First-principles data

Ga4AlAsSb4 in Cm, monoclinic, neutral Sb on the Ga site (Sb_Ga) (site 2 of 4), 30-atom cell, chemical potentials of the pure elements
functional: PBEsol
defect formation enthalpy ΔHf: 1.82 eV

Sc2CoAl8 in P4/mmm, tetragonal, neutral interstitial C (C_i), 33-atom cell, chemical potentials of the pure elements
functional: AM05
remark: doubtful: it includes the strain energy of another functional's geometry
defect formation enthalpy ΔHf: 0.98 eV

Ba2Pt3ZnSi4 in P-4m2, tetragonal, neutral Zn on the Pt site (Zn_Pt) (5-fold site), 30-atom cell, chemical potentials of the pure elements
functional: PET-OMAD-S (machine-learned potential)
defect formation enthalpy ΔHf: 1.62 eV

YMnCrSi2 in I-4m2, tetragonal, neutral Y on the Cr site (Y_Cr), 25-atom cell, chemical potentials of the pure elements
functional: r²SCAN
defect formation enthalpy ΔHf: 1.90 eV

Ag2TeS2Se in Cc, monoclinic, neutral Ag-site vacancy (V_Ag) (next to 3 S and 1 Se), 48-atom cell, chemical potentials of the pure elements
functional: optB88-vdW
remark: doubtful: it includes the strain energy of another functional's geometry
defect formation enthalpy ΔHf: 0.89 eV

SnGe11 in R3, rhombohedral, neutral Ge on the Sn site (Ge_Sn), supercell of 48 atoms, under tin-rich conditions
functional: PBEsol
defect formation enthalpy ΔHf: -0.18 eV

ScCu3Ga2 in P6_3/mmc, hexagonal, neutral Ga interstitial (Ga_i), 36-atom cell, chemical potentials of the pure elements
functional: PET-OMAD-S (machine-learned potential)
defect formation enthalpy ΔHf: 1.30 eV

BaIrPtGa2 in P4/nmm, tetragonal, neutral Ga-site vacancy (V_Ga) (5-fold site), 30-atom cell, chemical potentials of the pure elements
functional: MACE-MPA-0 (machine-learned potential)
defect formation enthalpy ΔHf: 2.46 eV

La2Pd3AlSi4 in P-4m2, tetragonal, neutral Si-site vacancy (V_Si) (site 1 of 3), 40-atom cell, chemical potentials of the pure elements
functional: HSE06
remark: doubtful: it includes the strain energy of another functional's geometry
defect formation enthalpy ΔHf: 1.43 eV

Ag3Cu in P4/nmm, neutral Ag vacancy (site 2 of 3), 32-atom cell, Cu-rich
functional: r2SCAN+SOC
remark: doubtful: it includes the strain energy of another functional's geometry
defect formation enthalpy ΔHf: 0.85 eV

PtSeTe in P-3m1, trigonal, neutral Pt-site vacancy (V_Pt) (next to 6 Te), 36-atom cell, chemical potentials of the pure elements
functional: r2SCAN+D3(BJ)
defect formation enthalpy ΔHf: 2.57 eV

Ba2Pd3AuSn4 in P-4m2, tetragonal, neutral Sn-site vacancy (V_Sn) (site 2 of 3), 30-atom cell, chemical potentials of the pure elements
functional: r²SCAN
defect formation enthalpy ΔHf: 1.73 eV

YPt5As in P4/mmm, tetragonal, neutral Y-site vacancy (V_Y), 28-atom cell, chemical potentials of the pure elements
functional: HSE06
remark: doubtful: it includes the strain energy of another functional's geometry
defect formation enthalpy ΔHf: 5.94 eV

Nb3CN2 in Immm, neutral Nb vacancy (site 1 of 2), 30-atom cell, from the pure elements
functional: r²SCAN
defect formation enthalpy ΔHf: 1.33 eV

Sc3Ir2Cu in P4/mmm, tetragonal, neutral Sc-site vacancy (V_Sc) (8-fold site), 24-atom cell, chemical potentials of the pure elements
functional: PET-OMAD-S (machine-learned potential)
defect formation enthalpy ΔHf: 3.97 eV

Ti6Ni7Al16 in Fm-3m, neutral Ni-on-Ti antisite, 29-atom cell, from the pure elements
functional: r²SCAN
defect formation enthalpy ΔHf: 1.16 eV

CrTiWN3 in P3m1, trigonal, neutral interstitial O (O_i), 24-atom cell, chemical potentials of the pure elements
functional: PBEsol
remark: doubtful
defect formation enthalpy ΔHf: 2.98 eV

Co2PtNi in P4/mmm, neutral N interstitial, 32-atom cell, from the pure elements
functional: r2SCAN+rVV10
defect formation enthalpy ΔHf: 0.58 eV

ZnGaBi in F-43m, cubic, neutral Bi on the Ga site (Bi_Ga), 24-atom cell, chemical potentials of the pure elements
functional: r2SCAN+SOC
remark: doubtful
defect formation enthalpy ΔHf: 0.74 eV

SrNiSnGe2 in I4mm, tetragonal, neutral Sn-site vacancy (V_Sn), 25-atom cell, chemical potentials of the pure elements
functional: HSE06
remark: doubtful: it includes the strain energy of another functional's geometry
defect formation enthalpy ΔHf: 1.05 eV

GaAl2P2As in Cm, neutral Ga interstitial, 36-atom cell, from the pure elements
functional: MACE-MPA-0 (machine-learned potential)
defect formation enthalpy ΔHf: 2.36 eV

Y5ScAl4 in P4/mmm, tetragonal, neutral Y on the Al site (Y_Al) (site 2 of 2), 40-atom cell, chemical potentials of the pure elements
functional: MACE-MPA-0 (machine-learned potential)
defect formation enthalpy ΔHf: 1.51 eV

Heusler Co2MnGa in Fm-3m, neutral Co vacancy, 32-atom cell, from the pure elements
functional: PBEsol
defect formation enthalpy ΔHf: 1.32 eV

Rh3Bi2S2 in I213, neutral S-on-Rh antisite, 28-atom cell, from the pure elements
functional: PBEsol
defect formation enthalpy ΔHf: 1.78 eV

V2O5 in Cc, neutral O vacancy (site 3 of 5), 28-atom cell, V-rich
functional: r2SCAN+rVV10
defect formation enthalpy ΔHf: -0.38 eV

Y2IrPt3Al4 in P-4m2, neutral Al vacancy (site 2 of 3), 40-atom cell, from the pure elements
functional: r²SCAN
defect formation enthalpy ΔHf: 2.41 eV

Pb5SSe3Te in Cm, monoclinic, neutral Se-site vacancy (V_Se) (site 1 of 3), 30-atom cell, chemical potentials of the pure elements
functional: r²SCAN
defect formation enthalpy ΔHf: 2.54 eV

Y2Zn4GaAl3 in P-4m2, tetragonal, neutral Y-site vacancy (V_Y), 30-atom cell, chemical potentials of the pure elements
functional: r²SCAN
defect formation enthalpy ΔHf: 3.89 eV

V2PdAgS4 in P-3m1, trigonal, neutral vanadium on the Ag site, 32-atom cell, chemical potentials of the pure elements
functional: PET-OMat-S (machine-learned potential)
defect formation enthalpy ΔHf: 1.20 eV

Hf2Mo3Cr in R-3m, neutral Mo-on-Cr antisite, 24-atom cell, from the pure elements
functional: r2SCAN+rVV10
defect formation enthalpy ΔHf: -0.41 eV

Sc2In3GaN6 in P3m1, trigonal, neutral Ga on the Sc site (Ga_Sc) (site 1 of 2), 36-atom cell, chemical potentials of the pure elements
functional: PBEsol
defect formation enthalpy ΔHf: 4.04 eV

FePt3Ni8 in P2/m, monoclinic, neutral Ni-site vacancy (V_Ni) (site 1 of 5), 24-atom cell, chemical potentials of the pure elements
functional: PBEsol
defect formation enthalpy ΔHf: 1.64 eV